According to DFT-HSE06, Ba₂In₂Se₅ (space group Pbca, orthorhombic) has a theoretical minimum direct band gap of 2.37 eV.
According to B3LYP, Rb₂AgVS₄ (space group Fddd, orthorhombic) (r2SCAN+rVV10 optimized structure) has a theoretical minimum direct band gap of 2.85 eV.